Relaxed structures from a DFT study of these cases:
- MoCl5 adsorbed on a full inhibitor layer of pinacolborane (bound by HBpin → BC6H12O2* + ½ H2; 2.6 per nm²) on bare Mo(110)
- the reaction MoCl5 → MoCl4* + Cl* at a full inhibitor layer of pinacolborane (bound by HBpin → BC6H12O2* + ½ H2; 2.6 per nm²) on bare Mo(110)
- the reaction [C6H12BO2]* + MoCl5 → Cl* + [C6H12BO2]MoCl4* at a full inhibitor layer of pinacolborane (bound by HBpin → BC6H12O2* + ½ H2; 2.6 per nm²) on bare Mo(110)
- MoCl5 adsorbed on a full inhibitor layer of pinacolborane (bound by HBpin → BC6H12O2* + ½ H2; 2.6 per nm²), less one molecule per cell, on bare Mo(110)
- the reaction MoCl5 → MoCl4* + Cl* at a full inhibitor layer of pinacolborane (bound by HBpin → BC6H12O2* + ½ H2; 2.6 per nm²), less one molecule per cell, on bare Mo(110)

They can include metastable forms and reference structures, such as a clean host or a free molecule. Learned potentials proposed many of the starting structures, and made any amorphous part.

A slab (B4C24Cl5H48Mo89O8, net moment 2 μB), relaxed in r2SCAN+rVV10 with the first 44 atoms held:
178
Lattice="12.9631 0 0 -6.1003 11.8623 0 0 0 30" pbc="T T F"
Mo 6.482 0 6
Mo 9.15 0.539 6
Mo 11.819 1.078 6
Mo 1.525 1.618 6
Mo 4.194 2.157 6
Mo 6.863 2.696 6
Mo 9.532 3.235 6
Mo -0.762 3.774 6
Mo 1.906 4.314 6
Mo 4.575 4.853 6
Mo 7.244 5.392 6
Mo -3.05 5.931 6
Mo -0.381 6.47 6
Mo 2.288 7.01 6
Mo 4.957 7.549 6
Mo 7.625 8.088 6
Mo -2.669 8.627 6
Mo 0 9.166 6
Mo 2.669 9.706 6
Mo 5.338 10.245 6
Mo -4.957 10.784 6
Mo -2.288 11.323 6
Mo 0 0 8.223
Mo 2.669 0.539 8.223
Mo 5.338 1.078 8.223
Mo 8.007 1.618 8.223
Mo 10.676 2.157 8.223
Mo 0.381 2.696 8.223
Mo 3.05 3.235 8.223
Mo 5.719 3.774 8.223
Mo 8.388 4.314 8.223
Mo -1.906 4.853 8.223
Mo 0.763 5.392 8.223
Mo 3.431 5.931 8.223
Mo 6.1 6.47 8.223
Mo 8.769 7.01 8.223
Mo -1.525 7.549 8.223
Mo 1.144 8.088 8.223
Mo 3.813 8.627 8.223
Mo 6.482 9.166 8.223
Mo -3.813 9.706 8.223
Mo -1.144 10.245 8.223
Mo 1.525 10.784 8.223
Mo 4.194 11.323 8.223
Mo 4.174 2.187 10.433
Mo -0.748 3.763 10.444
Mo 1.889 4.324 10.447
Mo -3.031 5.899 10.427
Mo 7.605 8.119 10.427
Mo 2.685 9.694 10.446
Mo 5.322 10.255 10.445
Mo 0.401 11.831 10.432
Mo 9.141 0.537 10.462
Mo 11.819 1.078 10.463
Mo 1.534 1.619 10.461
Mo 6.869 2.699 10.486
Mo 9.521 3.235 10.479
Mo 4.582 4.851 10.48
Mo 7.235 5.386 10.485
Mo -0.391 6.47 10.461
Mo 2.287 7.009 10.466
Mo 4.966 7.548 10.461
Mo -2.66 8.632 10.485
Mo -0.007 9.168 10.479
Mo -4.947 10.783 10.479
Mo -2.295 11.32 10.486
Mo 0.017 0.042 12.573
Mo 2.682 0.534 12.645
Mo 5.337 1.077 12.597
Mo 7.993 1.622 12.645
Mo 10.657 2.114 12.573
Mo 0.409 2.7 12.582
Mo 3.032 3.214 12.598
Mo -1.897 4.87 12.591
Mo 0.733 5.385 12.585
Mo 3.45 5.971 12.575
Mo 6.113 6.461 12.638
Mo 8.769 7.009 12.578
Mo -1.537 7.557 12.638
Mo 1.125 8.048 12.575
Mo 3.842 8.633 12.585
Mo 6.471 9.147 12.592
Mo 1.543 10.803 12.598
Mo 4.166 11.318 12.582
Mo 5.75 3.839 12.702
Mo 8.355 4.243 12.702
Mo -3.78 9.775 12.702
Mo -1.174 10.179 12.702
B 6.446 0.393 14.443
B 4.232 1.764 14.444
B -3.099 6.34 14.419
B 7.677 7.679 14.42
O 4.298 3.234 14.469
O 9.798 4.869 14.479
O 7.741 9.151 14.477
O 0.28 10.786 14.47
H -0.386 5.384 15.141
H 4.964 8.63 15.154
H -1.196 3.226 15.294
H 2.292 4.853 15.338
H 3.83 5.756 15.297
H 0.75 8.266 15.302
H 2.288 9.167 15.341
H 5.772 10.793 15.298
H 3.091 11.27 15.347
H 10.219 2.354 15.409
H 1.489 2.751 15.351
H -5.645 11.668 15.409
O -2.592 6.784 15.617
O 7.176 7.237 15.621
O 6.918 0.813 15.662
O 3.763 1.346 15.665
H 5.939 4.706 15.828
C 3.256 4.986 15.833
C 1.324 9.036 15.836
H -1.358 9.314 15.838
C 10.839 3.139 15.863
H 8.166 3.485 15.943
C 4.06 3.713 15.885
C 10.068 4.434 15.899
C 7.476 9.588 15.898
C 0.521 10.31 15.888
H -3.586 10.54 15.93
C 6.701 10.882 15.864
C -0.609 5.567 16.201
C 5.193 8.45 16.213
C 1.809 2.545 16.38
H 6.029 3.041 16.446
C 5.438 3.958 16.448
C -2.104 5.669 16.434
C 6.689 8.352 16.439
H -1.448 10.981 16.449
C 2.773 11.478 16.376
C 3.322 2.474 16.493
C 8.702 4.246 16.515
H 8.128 5.172 16.499
H -0.138 6.503 16.502
H 4.726 7.514 16.52
H -3.544 8.855 16.492
C -4.119 9.781 16.508
C -0.856 10.066 16.454
C 1.26 11.549 16.491
H 9.289 0.579 16.672
H 1.394 1.581 16.679
H -0.174 4.77 16.8
H 3.083 5.35 16.849
H 4.76 9.247 16.814
H 11.085 2.822 16.88
H 1.497 8.673 16.853
H 6.458 11.197 16.882
H 1.416 3.314 17.045
H 3.167 10.709 17.041
H 8.791 3.9 17.547
H 5.366 4.349 17.466
H -0.782 9.679 17.473
H -4.203 10.13 17.538
C 3.716 2.204 17.931
C -2.386 5.984 17.888
C 6.98 8.041 17.892
C 0.868 11.824 17.929
H 5.899 0.14 18.024
H 4.785 2.027 18.026
H 9.519 6.173 18.057
H 8.04 7.856 18.056
H -1.809 6.857 18.195
H 6.407 7.167 18.203
H 7.503 0.842 18.288
H 3.182 1.324 18.293
H -2.071 5.153 18.523
H 6.665 8.872 18.527
H 3.447 3.055 18.561
H 1.136 10.974 18.561
Cl 1.265 5.199 19.032
Cl 3.323 8.861 19.056
Cl 4.365 5.836 19.735
Cl 0.221 8.213 19.746
Mo 2.293 7.024 19.968
Cl 2.292 7.01 22.194

A slab (B4C24H48Mo88O8), relaxed in r2SCAN+rVV10 with the first 44 atoms held:
172
Lattice="12.9631 0 0 -6.1003 11.8623 0 0 0 27.5" pbc="T T F"
Mo 6.482 0 6
Mo 9.15 0.539 6
Mo 11.819 1.078 6
Mo 1.525 1.618 6
Mo 4.194 2.157 6
Mo 6.863 2.696 6
Mo 9.532 3.235 6
Mo -0.762 3.774 6
Mo 1.906 4.314 6
Mo 4.575 4.853 6
Mo 7.244 5.392 6
Mo -3.05 5.931 6
Mo -0.381 6.47 6
Mo 2.288 7.01 6
Mo 4.957 7.549 6
Mo 7.625 8.088 6
Mo -2.669 8.627 6
Mo 0 9.166 6
Mo 2.669 9.706 6
Mo 5.338 10.245 6
Mo -4.957 10.784 6
Mo -2.288 11.323 6
Mo 0 0 8.223
Mo 2.669 0.539 8.223
Mo 5.338 1.078 8.223
Mo 8.007 1.618 8.223
Mo 10.676 2.157 8.223
Mo 0.381 2.696 8.223
Mo 3.05 3.235 8.223
Mo 5.719 3.774 8.223
Mo 8.388 4.314 8.223
Mo -1.906 4.853 8.223
Mo 0.763 5.392 8.223
Mo 3.431 5.931 8.223
Mo 6.1 6.47 8.223
Mo 8.769 7.01 8.223
Mo -1.525 7.549 8.223
Mo 1.144 8.088 8.223
Mo 3.813 8.627 8.223
Mo 6.482 9.166 8.223
Mo -3.813 9.706 8.223
Mo -1.144 10.245 8.223
Mo 1.525 10.784 8.223
Mo 4.194 11.323 8.223
Mo 4.178 2.185 10.432
Mo -0.748 3.766 10.444
Mo 1.892 4.322 10.444
Mo -3.034 5.902 10.432
Mo 7.609 8.117 10.432
Mo 2.683 9.697 10.444
Mo 5.324 10.253 10.444
Mo 0.398 11.834 10.432
Mo 9.141 0.537 10.458
Mo 11.819 1.078 10.461
Mo 1.535 1.62 10.458
Mo 6.869 2.7 10.486
Mo 9.524 3.237 10.475
Mo 4.583 4.851 10.475
Mo 7.239 5.388 10.486
Mo -0.391 6.468 10.458
Mo 2.288 7.01 10.461
Mo 4.966 7.551 10.458
Mo -2.663 8.632 10.486
Mo -0.008 9.168 10.475
Mo -4.949 10.782 10.475
Mo -2.293 11.319 10.486
Mo 0.016 0.044 12.565
Mo 2.675 0.537 12.64
Mo 5.338 1.078 12.608
Mo 8.001 1.621 12.64
Mo 10.659 2.112 12.565
Mo 0.408 2.704 12.584
Mo 3.031 3.216 12.605
Mo -1.887 4.872 12.604
Mo 0.736 5.384 12.584
Mo 3.448 5.976 12.565
Mo 6.106 6.468 12.64
Mo 8.769 7.009 12.608
Mo -1.531 7.552 12.64
Mo 1.127 8.044 12.565
Mo 3.84 8.635 12.584
Mo 6.462 9.148 12.605
Mo 1.544 10.803 12.604
Mo 4.167 11.315 12.583
Mo 5.751 3.844 12.701
Mo 8.356 4.244 12.701
Mo -3.781 9.775 12.701
Mo -1.176 10.175 12.701
B 6.456 0.408 14.44
B 4.221 1.749 14.44
B -3.076 6.339 14.439
B 7.652 7.681 14.44
O 4.279 3.227 14.507
O 9.829 4.862 14.507
O 7.71 9.158 14.506
O 0.297 10.793 14.507
H 10.308 2.347 15.408
H 1.481 2.695 15.358
H -1.139 3.263 15.354
H 2.284 4.825 15.354
H -0.336 5.391 15.355
H 3.799 5.742 15.407
H 0.777 8.278 15.407
H 4.913 8.626 15.359
H 2.293 9.195 15.354
H 5.715 10.756 15.355
H 3.095 11.324 15.356
H -5.733 11.674 15.406
O 6.913 0.841 15.679
O 3.765 1.317 15.68
O -2.618 6.772 15.679
O 7.197 7.248 15.68
C 10.883 3.144 15.894
H 8.196 3.409 15.868
C 4.04 3.674 15.909
C 10.069 4.415 15.91
H 5.913 4.681 15.864
C 3.225 4.944 15.894
C 1.352 9.076 15.894
H -1.336 9.339 15.867
C 7.472 9.605 15.909
C 0.537 10.346 15.91
H -3.619 10.614 15.863
C 6.656 10.876 15.893
C 1.795 2.491 16.388
H 6.022 3.009 16.447
H 8.087 5.082 16.449
C -0.648 5.597 16.385
C 5.227 8.422 16.388
H -3.509 8.941 16.446
H -1.445 11.012 16.448
C 2.783 11.528 16.386
C 3.311 2.423 16.501
C 5.422 3.919 16.476
C 8.687 4.171 16.478
C -2.164 5.667 16.5
C 6.743 8.354 16.501
C -4.11 9.851 16.475
C -0.845 10.101 16.477
C 1.267 11.598 16.5
H 9.298 0.632 16.678
H 1.38 1.525 16.68
H -0.232 6.563 16.676
H 4.813 7.456 16.682
H 11.1 2.826 16.919
H 3.008 5.263 16.918
H 1.568 8.757 16.918
H 6.441 11.195 16.918
H 1.384 3.262 17.043
H -0.238 4.827 17.041
H 4.817 9.193 17.043
H 3.193 10.758 17.041
H 8.745 3.805 17.506
H 5.366 4.286 17.503
H -0.787 9.735 17.505
H -4.166 10.218 17.503
C 6.979 0.029 17.939
C 3.7 2.13 17.939
C -2.551 5.961 17.938
C 7.133 8.061 17.939
H 5.905 0.163 18.042
H 4.774 1.995 18.041
H 9.338 6.096 18.042
H 8.207 7.927 18.041
H 7.48 0.943 18.263
H 3.199 1.216 18.264
H -2.049 6.875 18.262
H 6.633 7.147 18.265
H 3.384 2.945 18.594
H -2.234 5.146 18.594
H 6.816 8.877 18.595
H 1.196 11.076 18.594

A slab (B4C24Cl5H48Mo89O8), relaxed in r2SCAN+rVV10 with the first 44 atoms held:
178
Lattice="12.9631 0 0 -6.1003 11.8623 0 0 0 30" pbc="T T F"
Mo 6.482 0 6
Mo 9.15 0.539 6
Mo 11.819 1.078 6
Mo 1.525 1.618 6
Mo 4.194 2.157 6
Mo 6.863 2.696 6
Mo 9.532 3.235 6
Mo -0.762 3.774 6
Mo 1.906 4.314 6
Mo 4.575 4.853 6
Mo 7.244 5.392 6
Mo -3.05 5.931 6
Mo -0.381 6.47 6
Mo 2.288 7.01 6
Mo 4.957 7.549 6
Mo 7.625 8.088 6
Mo -2.669 8.627 6
Mo 0 9.166 6
Mo 2.669 9.706 6
Mo 5.338 10.245 6
Mo -4.957 10.784 6
Mo -2.288 11.323 6
Mo 0 0 8.223
Mo 2.669 0.539 8.223
Mo 5.338 1.078 8.223
Mo 8.007 1.618 8.223
Mo 10.676 2.157 8.223
Mo 0.381 2.696 8.223
Mo 3.05 3.235 8.223
Mo 5.719 3.774 8.223
Mo 8.388 4.314 8.223
Mo -1.906 4.853 8.223
Mo 0.763 5.392 8.223
Mo 3.431 5.931 8.223
Mo 6.1 6.47 8.223
Mo 8.769 7.01 8.223
Mo -1.525 7.549 8.223
Mo 1.144 8.088 8.223
Mo 3.813 8.627 8.223
Mo 6.482 9.166 8.223
Mo -3.813 9.706 8.223
Mo -1.144 10.245 8.223
Mo 1.525 10.784 8.223
Mo 4.194 11.323 8.223
Mo 9.151 0.561 10.447
Mo 11.822 1.092 10.426
Mo 4.171 2.19 10.434
Mo 9.495 3.256 10.43
Mo -0.79 3.784 10.423
Mo 2.283 6.999 10.438
Mo 7.625 8.101 10.44
Mo -4.927 10.75 10.449
Mo 0.413 11.856 10.433
Mo 1.522 1.596 10.472
Mo 6.849 2.687 10.464
Mo 1.879 4.305 10.464
Mo 4.563 4.848 10.475
Mo 7.238 5.404 10.492
Mo -3.037 5.935 10.451
Mo -0.388 6.464 10.467
Mo 4.976 7.552 10.475
Mo -2.654 8.594 10.473
Mo -0.001 9.164 10.459
Mo 2.699 9.71 10.453
Mo 5.355 10.253 10.495
Mo -2.278 11.324 10.485
Mo 2.784 0.592 12.604
Mo 5.371 1.086 12.642
Mo 10.653 2.205 12.562
Mo 0.34 2.727 12.643
Mo 8.316 4.298 12.557
Mo -1.954 4.899 12.605
Mo 0.741 5.438 12.59
Mo 3.449 5.962 12.58
Mo 6.119 6.446 12.645
Mo 1.158 8.067 12.56
Mo 3.76 8.533 12.585
Mo -3.81 9.701 12.627
Mo -1.097 10.19 12.63
Mo 1.557 10.805 12.574
Mo 7.996 1.573 12.664
Mo 3.038 3.216 12.65
Mo 5.706 3.806 12.669
Mo 8.758 7.044 12.734
Mo -1.501 7.591 12.661
Mo 6.489 9.102 12.695
Mo 4.313 11.345 12.661
Mo -6.038 11.833 12.666
B -2.824 6.436 14.441
O 0.251 10.802 14.443
B 6.444 0.409 14.531
Mo 11.92 1.329 14.496
O 4.414 3.169 14.522
Cl 4.698 9.683 14.503
Cl -4.328 11.29 14.499
B 4.297 1.711 14.577
Cl 9.408 1.982 14.728
H -0.093 5.032 14.721
B 7.71 7.401 14.799
Cl 1.11 2.522 14.925
O 10.129 5.091 14.906
H 0.488 8.245 15.145
H 2.054 9.095 15.142
O -1.856 7.148 15.212
O 7.571 8.745 15.202
H 3.9 5.719 15.315
H 0.797 6.476 15.309
H 6.16 4.857 15.369
H 2.533 4.607 15.49
H 2.954 11.223 15.451
C 0.106 5.688 15.591
H -1.593 9.415 15.567
C 1.12 8.95 15.69
O 6.824 0.7 15.829
H -1.035 3.392 15.764
C 0.359 10.237 15.817
O 3.938 1.387 15.869
C 4.436 3.727 15.913
C 3.49 4.9 15.916
O 7.4 6.589 15.894
H 5.041 7.596 15.851
H 6.531 3.233 15.968
C 5.884 4.102 16.104
C -1.205 6.217 16.151
C -2.236 5.082 16.262
H 0.594 5.062 16.338
C -1.075 10.075 16.264
H -1.576 11.045 16.281
C 2.618 11.245 16.484
C -1.639 3.76 16.587
C 1.115 11.36 16.562
H -3.34 8.175 16.679
H 1.37 8.526 16.664
C 7.533 8.778 16.674
C 3.981 2.512 16.801
H 10.55 3.041 16.819
H -3.632 9.899 16.778
H 5.771 10.04 16.788
Cl 11.798 0.851 16.87
H 3.318 5.27 16.929
C 5.369 7.431 16.876
H 9.181 0.245 16.96
H 1.887 3.232 17.01
C 6.888 7.42 16.984
H 2.977 10.347 16.991
H 7.301 10.868 16.995
H 6.068 4.525 17.089
H 8.806 4.648 17.055
H 9.237 6.344 17.145
C -3.985 8.928 17.122
C 9.621 5.345 17.248
H 4.996 6.466 17.206
C 6.767 9.948 17.204
H -1.136 9.628 17.255
H -0.146 7.599 17.438
H 5.957 1.921 17.495
C 2.641 2.659 17.532
H -0.987 3.83 17.461
C -0.955 6.879 17.496
H 4.93 8.194 17.52
H 2.234 1.661 17.707
C 4.991 2.198 17.895
H -1.841 7.379 17.878
C 0.718 11.431 18.026
H -0.661 6.108 18.212
H -3.898 8.91 18.21
H -0.35 11.547 18.173
H 9.983 5.191 18.267
H 6.68 9.861 18.291
H 6.954 5.83 18.449
C 7.217 6.885 18.375
H 7.339 0.394 18.514
H 4.6 1.379 18.501
H 2.811 3.13 18.502
H 1.036 10.505 18.512
H 5.102 3.064 18.551
H 8.253 6.998 18.676
H 6.601 7.429 19.095

A slab (B4C24Cl5H48Mo89O8, net moment 1 μB), relaxed in r2SCAN+rVV10 with the first 44 atoms held:
178
Lattice="12.9631 0 0 -6.1003 11.8623 0 0 0 30" pbc="T T F"
Mo 6.482 0 6
Mo 9.15 0.539 6
Mo 11.819 1.078 6
Mo 1.525 1.618 6
Mo 4.194 2.157 6
Mo 6.863 2.696 6
Mo 9.532 3.235 6
Mo -0.762 3.774 6
Mo 1.906 4.314 6
Mo 4.575 4.853 6
Mo 7.244 5.392 6
Mo -3.05 5.931 6
Mo -0.381 6.47 6
Mo 2.288 7.01 6
Mo 4.957 7.549 6
Mo 7.625 8.088 6
Mo -2.669 8.627 6
Mo 0 9.166 6
Mo 2.669 9.706 6
Mo 5.338 10.245 6
Mo -4.957 10.784 6
Mo -2.288 11.323 6
Mo 0 0 8.223
Mo 2.669 0.539 8.223
Mo 5.338 1.078 8.223
Mo 8.007 1.618 8.223
Mo 10.676 2.157 8.223
Mo 0.381 2.696 8.223
Mo 3.05 3.235 8.223
Mo 5.719 3.774 8.223
Mo 8.388 4.314 8.223
Mo -1.906 4.853 8.223
Mo 0.763 5.392 8.223
Mo 3.431 5.931 8.223
Mo 6.1 6.47 8.223
Mo 8.769 7.01 8.223
Mo -1.525 7.549 8.223
Mo 1.144 8.088 8.223
Mo 3.813 8.627 8.223
Mo 6.482 9.166 8.223
Mo -3.813 9.706 8.223
Mo -1.144 10.245 8.223
Mo 1.525 10.784 8.223
Mo 4.194 11.323 8.223
Mo 9.146 0.541 10.448
Mo 11.824 1.074 10.441
Mo 4.181 2.157 10.426
Mo 9.543 3.219 10.438
Mo -0.387 6.48 10.446
Mo 2.275 7.02 10.434
Mo 7.606 8.12 10.425
Mo 2.666 9.709 10.423
Mo 5.328 10.268 10.429
Mo 1.531 1.617 10.451
Mo 6.872 2.693 10.501
Mo -0.743 3.776 10.452
Mo 1.902 4.325 10.461
Mo 4.589 4.856 10.483
Mo 7.259 5.387 10.506
Mo 9.927 5.899 10.453
Mo 4.958 7.556 10.456
Mo -2.655 8.629 10.478
Mo -0.014 9.174 10.47
Mo -4.938 10.789 10.467
Mo -2.275 11.343 10.512
Mo 0.378 11.849 10.47
Mo 10.653 2.119 12.546
Mo 3.888 8.662 12.521
Mo 1.521 10.839 12.539
Mo 0.023 0.048 12.577
Mo 7.994 1.62 12.635
Mo 0.355 2.638 12.578
Mo -1.908 4.878 12.583
Mo 0.782 5.418 12.642
Mo 3.397 5.892 12.629
Mo 8.853 7.058 12.623
Mo -1.515 7.559 12.641
Mo 1.127 8.034 12.564
Mo 6.517 9.196 12.592
Mo 4.192 11.323 12.573
Mo 2.689 0.543 12.655
Mo 3.043 3.246 12.686
Mo 5.612 3.685 12.666
Mo 8.454 4.231 12.711
Mo 6.199 6.594 12.721
Mo -3.769 9.774 12.697
Mo -1.171 10.168 12.685
Mo 5.261 1.208 12.889
Cl 6.809 4.795 14.372
O 7.771 9.231 14.446
O 0.265 10.709 14.426
B 6.639 0.298 14.521
O 9.814 4.803 14.542
B -3.141 6.276 14.527
Cl 4.334 7.126 14.519
B 7.7 7.76 14.474
H 2.204 8.974 14.482
Cl 1.185 3.877 14.572
H 0.743 7.981 14.935
H 3.255 10.848 14.853
Mo 3.523 4.73 15.026
B 4.248 1.533 15.083
H -5.676 11.756 15.173
C 1.454 8.759 15.266
H 10.426 2.277 15.359
H -1.097 3.315 15.361
H 5.849 10.756 15.415
H -3.366 10.725 15.495
H -0.478 5.612 15.564
O 7.3 0.497 15.716
O 3.568 2.671 15.728
C 0.727 10.005 15.669
O -2.812 6.682 15.805
O 7.341 7.409 15.755
H -1.099 8.939 15.835
C 7.708 9.757 15.842
C 6.836 10.986 15.813
H 8.248 3.071 15.918
C 10.937 3.098 15.879
C 10.019 4.294 15.947
C 3.117 10.963 15.939
H 5.082 8.944 15.996
O 4.472 0.633 16.123
H 1.997 8.308 16.096
H -3.259 9.059 16.084
H 1.941 0.673 16.191
C -3.808 9.996 16.179
H 9.742 0.006 16.251
C 1.648 11.105 16.297
C -0.511 9.627 16.448
H 3.558 10.103 16.436
H 1.064 2.176 16.487
C 8.69 3.86 16.53
H 7.978 4.676 16.635
C -2.349 5.57 16.625
C -0.845 5.631 16.59
Cl 2.202 5.958 16.647
C 7.108 8.541 16.627
Cl 5.229 5.118 16.728
H -1.118 10.494 16.679
H 6.722 11.412 16.812
C 1.81 1.492 16.888
H 11.173 2.753 16.89
C 5.622 8.674 16.897
H 5.844 2.715 17.01
H -0.515 6.569 17.034
C 3.118 2.218 17.108
H -0.377 4.818 17.146
H -3.697 10.36 17.196
H 5.233 7.722 17.258
C 4.277 1.275 17.421
H -0.231 9.1 17.363
H 8.871 3.437 17.521
H 5.448 9.446 17.651
H 1.428 1.103 17.835
C 5.55 2.023 17.794
H -4.101 8.069 17.814
C 1.555 11.131 17.812
H 6.359 1.321 17.949
C 7.806 8.275 17.949
H 1.981 3.823 17.991
C -2.825 5.757 18.054
H 9.056 5.81 18.132
H 8.26 0.088 18.204
C 2.912 3.288 18.153
H 3.719 4.009 18.209
H 1.954 10.193 18.207
H 0.536 11.241 18.168
H 7.333 7.411 18.418
H -3.088 11.614 18.358
C 3.951 0.272 18.514
H -2.395 6.675 18.456
H 7.689 9.132 18.618
H -1.36 11.392 18.611
H 5.401 2.593 18.712
H -2.467 4.927 18.667
H 2.836 2.763 19.11
H 3.889 0.802 19.467

A slab (B3C18Cl5H36Mo89O6, net moment 0.9 μB), relaxed in r2SCAN+rVV10 with the first 44 atoms held:
157
Lattice="12.9631 0 0 -6.1003 11.8623 0 0 0 25" pbc="T T F"
Mo 6.482 0 6
Mo 9.15 0.539 6
Mo 11.819 1.078 6
Mo 1.525 1.618 6
Mo 4.194 2.157 6
Mo 6.863 2.696 6
Mo 9.532 3.235 6
Mo -0.762 3.774 6
Mo 1.906 4.314 6
Mo 4.575 4.853 6
Mo 7.244 5.392 6
Mo -3.05 5.931 6
Mo -0.381 6.47 6
Mo 2.288 7.01 6
Mo 4.957 7.549 6
Mo 7.625 8.088 6
Mo -2.669 8.627 6
Mo 0 9.166 6
Mo 2.669 9.706 6
Mo 5.338 10.245 6
Mo -4.957 10.784 6
Mo -2.288 11.323 6
Mo 0 0 8.223
Mo 2.669 0.539 8.223
Mo 5.338 1.078 8.223
Mo 8.007 1.618 8.223
Mo 10.676 2.157 8.223
Mo 0.381 2.696 8.223
Mo 3.05 3.235 8.223
Mo 5.719 3.774 8.223
Mo 8.388 4.314 8.223
Mo -1.906 4.853 8.223
Mo 0.763 5.392 8.223
Mo 3.431 5.931 8.223
Mo 6.1 6.47 8.223
Mo 8.769 7.01 8.223
Mo -1.525 7.549 8.223
Mo 1.144 8.088 8.223
Mo 3.813 8.627 8.223
Mo 6.482 9.166 8.223
Mo -3.813 9.706 8.223
Mo -1.144 10.245 8.223
Mo 1.525 10.784 8.223
Mo 4.194 11.323 8.223
Mo 9.118 0.547 10.445
Mo 11.794 1.085 10.445
Mo 4.167 2.177 10.437
Mo 1.891 4.327 10.439
Mo 7.637 8.093 10.393
Mo 5.319 10.239 10.422
Mo -4.941 10.779 10.449
Mo 0.392 11.829 10.434
Mo 1.534 1.628 10.452
Mo 6.857 2.692 10.489
Mo 9.523 3.246 10.485
Mo -0.759 3.769 10.464
Mo 4.576 4.858 10.465
Mo 7.242 5.383 10.475
Mo 9.914 5.912 10.494
Mo -0.392 6.468 10.46
Mo 2.304 7.036 10.483
Mo 4.972 7.555 10.457
Mo -2.658 8.631 10.461
Mo 0.003 9.168 10.474
Mo 2.696 9.712 10.463
Mo -2.287 11.327 10.488
Mo 6.861 11.846 12.518
Mo 5.296 1.09 12.629
Mo 7.936 1.612 12.604
Mo 10.692 2.127 12.571
Mo 0.419 2.719 12.593
Mo 3.017 3.236 12.595
Mo 0.743 5.375 12.588
Mo 3.435 5.965 12.567
Mo 6.087 6.434 12.58
Mo 8.774 6.96 12.621
Mo -1.503 7.532 12.601
Mo 1.16 8.059 12.573
Mo 6.525 9.118 12.573
Mo -3.754 9.704 12.62
Mo 1.506 10.795 12.613
Mo 4.152 11.318 12.637
Mo 2.673 0.563 12.694
Mo 5.725 3.847 12.672
Mo 8.317 4.285 12.676
Mo -1.841 4.872 12.682
Mo -1.169 10.166 12.676
Mo 3.901 8.686 12.773
O 4.382 3.348 14.434
B 6.355 0.381 14.503
B 4.186 1.88 14.487
B 9.398 5.857 14.504
O 0.083 10.782 14.486
O 10.058 4.587 14.646
Cl 7.813 9.025 14.747
Mo 5.819 10.576 14.75
Cl 0.788 0.485 14.781
Cl 10.371 0.712 14.771
H 2.698 5.271 15.223
H 4.339 5.974 15.232
Cl 4.237 8.724 15.221
H 0.152 8.234 15.315
H 1.628 3.239 15.395
H -1.939 9.462 15.507
H 6.281 4.639 15.624
H 1.723 8.999 15.625
C 3.661 5.284 15.746
H -0.997 6.426 15.714
O 9.297 6.441 15.748
O 6.727 0.729 15.779
O 3.749 1.603 15.769
C 4.289 3.917 15.82
H -0.573 4.205 15.811
H 9.043 2.546 15.9
H 11.598 2.63 15.923
C 0.002 10.282 15.899
C 0.687 8.941 15.955
H 2.709 10.867 15.968
C 10.259 4.308 16.116
H -1.985 11.141 16.077
C -1.482 10.18 16.197
H 6.179 3.004 16.316
C -1.365 3.648 16.311
C 5.717 3.993 16.305
C 1.947 3.081 16.431
H 8.165 3.972 16.449
C 3.44 2.817 16.52
C 9.102 3.429 16.532
C -2.805 5.75 16.693
H 3.501 5.686 16.749
C -1.471 6.474 16.698
C 0.738 11.43 16.665
H 1.402 2.227 16.831
H -1.651 7.519 16.943
C 2.21 11.155 16.889
H 1.682 3.967 17.012
H 0.671 8.551 16.976
H -1.646 9.823 17.215
Cl 5.954 10.797 17.162
H 8.795 0.192 17.269
H 5.76 4.429 17.305
H -1.14 3.595 17.379
H -0.785 6.055 17.437
H 9.23 3.1 17.566
H 2.358 10.355 17.617
H 5.136 0.204 17.843
C 3.823 2.605 17.972
H 8.486 5.458 18.044
C 0.074 11.78 17.981
H 4.875 2.359 18.084
C 9.509 5.829 18.062
H 6.715 0.745 18.444
H 3.224 1.793 18.385
H -3.478 6.871 18.383
H 3.611 3.509 18.547
H 0.119 10.926 18.661
H 10.083 5.256 18.793
